Simulation summary

According to r2SCAN meta-GGA, the Br_Se defect (site 3 of 3) in orthorhombic Cu₂CdGeSe₄ (Pmn2₁, orthorhombic) (site fraction 1/16) has a total magnetic moment per cell of 0.926 μ_B and a largest local magnetic moment (spin contribution) of 0.181 μ_B.

According to DFT (PBEsol), the Hg_In defect (4-fold site) in a sheet of ZnIn₂S₄ (site fraction 1/8) (remark: doubtful: the moment doesn't fit the electron count, so bands are partly filled on this k-mesh) has a total magnetic moment per cell of 0.556 μ_B and a largest local magnetic moment (spin contribution) of 0.086 μ_B.

At the DFT (PBEsol) level, H substituting for O (3-fold site) in YSeO3F (P21/c) (1 in 12) shows a total magnetic moment per cell of 1 μ_B.

According to r2SCAN meta-GGA, the Pt_Al defect in chalcopyrite CuAlTe₂ (site fraction 1/10) (remark: doubtful) has a total magnetic moment per cell of 0.000 μ_B and a largest local magnetic moment (spin contribution) of 0.000 μ_B.